Computed values

DFT-PBEsol predicts that 3-atom Mn cluster on the Cu(111) surface (most favorable adsorption geometry found, cluster unreacted with the surface) (remark: the same calculation in r2SCAN+rVV10 missed its lab check) has a binding energy per atom relative to isolated adatoms (positive = bound) of 0.25 eV, an adatom detachment energy (one atom, final state an isolated adatom) of 0.64 eV and a cohesive energy per atom of the adsorbed cluster, including its bonding to the surface, vs. free atoms (positive = bound) of 3.10 eV. DFT-PBEsol predicts that a 5-atom Pd cluster on monolayer WSe2 (lowest form found, unreacted with the surface) (remark: the same calculation in r2SCAN+rVV10 missed its lab check) has a binding energy per atom relative to isolated adatoms (positive = bound) of 0.32 eV, an adatom detachment energy (one atom, final state an isolated adatom) of 0.60 eV, an E/atom above the bulk metal of 1.74 eV, a cohesive energy per atom of the adsorbed cluster, including its bonding to the surface, vs. free atoms (positive = bound) of 2.71 eV and a fragmentation energy into adsorbed clusters of 3 and 2 atoms of 0.87 eV. r²SCAN+rVV10 gives 6-atom Pt cluster on the Ir(111) surface (most favorable adsorption geometry found, cluster unreacted with the surface) (remark: this method missed its lab check; a larger cell may hold a lower, longer shape) a binding energy per atom relative to isolated adatoms (positive = bound) of 0.53 eV, an adatom detachment energy (one atom, final state an isolated adatom) of 1.00 eV, an E/atom above the bulk metal of 0.41 eV, a cohesive energy per atom of the adsorbed cluster, including its bonding to the surface, vs. free atoms (positive = bound) of 5.70 eV, a fragmentation energy into adsorbed clusters of 4 and 2 atoms of 1.49 eV and a fragmentation energy into adsorbed clusters of 3 and 3 atoms of 1.22 eV. r²SCAN+rVV10 gives Rh_5 on clean RuO2(110) (most favorable adsorption geometry found, cluster unreacted with the surface) (remark: this method missed its lab check; the slab's magnetism may be an artefact) a binding energy per atom relative to isolated adatoms (positive = bound) of 1.17 eV, an adatom detachment energy (one atom, final state an isolated adatom) of 1.67 eV, an E/atom above the bulk metal of 1.37 eV, a cohesive energy per atom of the adsorbed cluster, including its bonding to the surface, vs. free atoms (positive = bound) of 4.41 eV and a fragmentation energy into adsorbed clusters of 3 and 2 atoms of 2.37 eV. DFT-PBEsol gives graphene-supported Mg_5 cluster (most favorable adsorption geometry found, cluster unreacted with the surface) (remark: the same calculation in r2SCAN+rVV10 missed its lab check; a larger cell may hold a lower, longer shape) a binding energy per atom relative to isolated adatoms (positive = bound) of 0.50 eV, an adatom detachment energy (one atom, final state an isolated adatom) of 0.75 eV, an E/atom above the bulk metal of 1.16 eV, a cohesive energy per atom of the adsorbed cluster, including its bonding to the surface, vs. free atoms (positive = bound) of 0.55 eV and a fragmentation energy into adsorbed clusters of 3 and 2 atoms of 1.65 eV. HSE06+D3(BJ)//r²SCAN+rVV10 predicts that W_2 on H-terminated Si(100)-(2×1), one H per dimer atom (energetically lowest form found, including reactive binding to the surface) (remark: the same calculation in r2SCAN+rVV10 missed its lab check; an atom lies within the surface; includes the cost of raising sunken adatoms to the surface; it reacts with the surface, and a lower structure may well be missing) has a binding energy per atom relative to isolated adatoms (positive = bound) of 1.23 eV. r²SCAN+rVV10 predicts that a 3-atom Co cluster on Ti(0001) (lowest form found, unreacted with the surface) (remark: this method missed its lab check; the slab's magnetism may be an artefact; its magnetic state differs between methods) has a binding energy per atom relative to isolated adatoms (positive = bound) of 0.28 eV, an adatom detachment energy (one atom, final state an isolated adatom) of 0.38 eV and a cohesive energy per atom of the adsorbed cluster, including its bonding to the surface, vs. free atoms (positive = bound) of 4.43 eV. DFT-PBEsol gives a 6-atom Mo cluster on bare C54-TiSi2(001) (most favorable adsorption geometry found, cluster unreacted with the surface) (remark: the same calculation in r2SCAN+rVV10 missed its lab check; rests on an intact structure that is metastable against reacting with the surface; the thin slab distorts; the surface is metastable, as it has a lower form) a binding energy per atom relative to isolated adatoms (positive = bound) of 0.86 eV, an adatom detachment energy (one atom, final state an isolated adatom) of 0.72 eV, an E/atom above the bulk metal of 1.24 eV, a cohesive energy per atom of the adsorbed cluster, including its bonding to the surface, vs. free atoms (positive = bound) of 5.88 eV, a fragmentation energy into adsorbed clusters of 4 and 2 atoms of 0.77 eV and a fragmentation energy into adsorbed clusters of 3 and 3 atoms of 1.60 eV. RPBE gives Pt_3 cluster on TiN(111) with F at 100% of the next-layer N sites (energetically lowest form found, including reactive binding to the surface) (remark: the same calculation in r2SCAN+rVV10 missed its lab check; may include a change of the surface itself; it reacts with the surface, and a lower structure may well be missing; an idealized termination) a binding energy per atom relative to isolated adatoms (positive = bound) of 1.49 eV, an E/atom above the bulk metal of 0.94 eV and a cohesive energy per atom of the adsorbed cluster, including its bonding to the surface, vs. free atoms (positive = bound) of 3.89 eV. rev-vdW-DF2 predicts that a 5-atom tin cluster supported on hydroxylated α-Al2O3(0001) bearing 15.3 bridging OH per square nanometre (most favorable adsorption geometry found, cluster unreacted with the surface) (remark: the same calculation in r2SCAN+rVV10 missed its lab check) has a binding energy per atom relative to isolated adatoms (positive = bound) of 1.42 eV and a fragmentation energy into adsorbed clusters of 3 and 2 atoms of 2.58 eV. r²SCAN+rVV10 predicts that a cluster of 3 Rh atoms on the bare monoclinic HfO2(-111) surface (most favorable adsorption geometry found, cluster unreacted with the surface) (remark: this method missed its lab check; rests on an intact structure that is metastable against reacting with the surface) has a binding energy per atom relative to isolated adatoms (positive = bound) of 0.84 eV and an adatom detachment energy (one atom, final state an isolated adatom) of 1.19 eV. RPBE gives Ti_5 on clean tetragonal W2N(001) (β-Mo2N structure) (most favorable adsorption geometry found, cluster unreacted with the surface) (remark: the same calculation in r2SCAN+rVV10 missed its lab check; a larger cell may hold a lower, longer shape; rests on an intact structure that is metastable against reacting with the surface; the surface is metastable, as it has a lower form) a binding energy per atom relative to isolated adatoms (positive = bound) of 0.44 eV, an adatom detachment energy (one atom, final state an isolated adatom) of 0.31 eV, an E/atom above the bulk metal of 0.00 eV, a cohesive energy per atom of the adsorbed cluster, including its bonding to the surface, vs. free atoms (positive = bound) of 4.81 eV and a fragmentation energy into adsorbed clusters of 3 and 2 atoms of 1.41 eV. rev-vdW-DF2 predicts that the Rh_6 cluster on α-cristobalite SiO2(101) (2.4 OSiMe3/nm², 2.4 OH/nm²) (most favorable adsorption geometry found, cluster unreacted with the surface) (remark: the same calculation in r2SCAN+rVV10 missed its lab check; an atom lies within the surface; may include a change of the surface itself; includes the cost of raising sunken adatoms to the surface; rests on an intact structure that is metastable against reacting with the surface) has a binding energy per atom relative to isolated adatoms (positive = bound) of 1.65 eV and an adatom detachment energy (one atom, final state an isolated adatom) of 2.29 eV. HSE06+D3(BJ)//r²SCAN+rVV10 predicts that a 4-atom rhodium nucleus on the surface of monolayer MoS2 (most favorable adsorption geometry found, cluster unreacted with the surface) (remark: the same calculation in r2SCAN+rVV10 missed its lab check) has a binding energy per atom relative to isolated adatoms (positive = bound) of 0.56 eV, a cohesive energy per atom of the adsorbed cluster, including its bonding to the surface, vs. free atoms (positive = bound) of 3.28 eV and a fragmentation energy into adsorbed clusters of 2 and 2 atoms of 1.20 eV. r²SCAN+rVV10 gives Pt_3 on clean MgO(100) (most favorable adsorption geometry found, cluster unreacted with the surface) (remark: this method missed its lab check) a binding energy per atom relative to isolated adatoms (positive = bound) of 1.00 eV, an adatom detachment energy (one atom, final state an isolated adatom) of 2.15 eV, an E/atom above the bulk metal of 2.40 eV and a cohesive energy per atom of the adsorbed cluster, including its bonding to the surface, vs. free atoms (positive = bound) of 3.71 eV. rev-vdW-DF2 gives a 2-atom Al cluster on monolayer 1T-PtSe2 (lowest form found, unreacted with the surface) (remark: the same calculation in r2SCAN+rVV10 missed its lab check; rests on an intact structure that is metastable against reacting with the surface) a binding energy per atom relative to isolated adatoms (positive = bound) of 0.03 eV, an adatom detachment energy (one atom, final state an isolated adatom) of 0.07 eV, an E/atom above the bulk metal of 1.28 eV and a cohesive energy per atom of the adsorbed cluster, including its bonding to the surface, vs. free atoms (positive = bound) of 2.07 eV.